DFT results

DFT (PBEsol) gives Li2PbGeSe3S (space group Cm) a one-third of the trace of the high-frequency dielectric tensor of 9.265 and a long-wavelength refractive index n∞ averaged over polarisation directions of 3.044. DFT (PBEsol) predicts that orthorhombic VCu3S2Te2 (space group Cmm2, #35) (remark: doubtful) has a one-third of the trace of the high-frequency dielectric tensor of 10.18, an orientation-averaged phonon thermal conductivity at 300 K of 8.010 W/(m·K), an average κL at 300 K (isotopically pure) of 8.248 W/(m·K) and a long-wavelength refractive index n∞ averaged over polarisation directions of 3.191. HLE16 predicts that CsY2TlTe4 (space group P-6m2) has a one-third of the trace of the high-frequency dielectric tensor of 6.115 and a long-wavelength refractive index n∞ averaged over polarisation directions of 2.473. DFT (PBEsol) predicts that α-Si3N4 (space group P31c) has a one-third of the trace of the high-frequency dielectric tensor of 4.329, a long-wavelength refractive index n∞ averaged over polarisation directions of 2.080 and an optical birefringence (extraordinary minus ordinary) of -0.017. In experiments on Si3N4 (P31c), the refractive index is 2.1 (α, single crystal). In experiments on Si3N4 (amorphous), the electronic permittivity is 4.2. DFT (PBEsol) predicts that ScAgSe2 (space group C2/m) (remark: doubtful) has a one-third of the trace of the high-frequency dielectric tensor of 10.67 and a long-wavelength refractive index n∞ averaged over polarisation directions of 3.266. r²SCAN+D3(BJ) predicts that monoclinic rubidium strontium cadmium oxide Rb2SrCd2O4 (space group C2/m, #12) has a one-third of the trace of the high-frequency dielectric tensor of 3.510 and a long-wavelength refractive index n∞ averaged over polarisation directions of 1.873. SOGGA gives tetragonal lithium zinc gallium sulfide LiZn2GaS4 (space group I-42m, #121) a one-third of the trace of the high-frequency dielectric tensor of 5.581, a long-wavelength refractive index n∞ averaged over polarisation directions of 2.362 and an optical birefringence (extraordinary minus ordinary) of 0.031. DFT (r2SCAN) gives CsNaSe (space group P4/nmm) a one-third of the trace of the high-frequency dielectric tensor of 3.745, a long-wavelength refractive index n∞ averaged over polarisation directions of 1.935 and an optical birefringence (extraordinary minus ordinary) of -0.008.